DFT results

Task: estimate the HSE06 result for substitutional sodium on the aluminum site (Na_Al) in cubic Al3InP4 (P-43m, No. 215) (ordered alloy).
Answer: q_min (lowest stable charge state) -2 e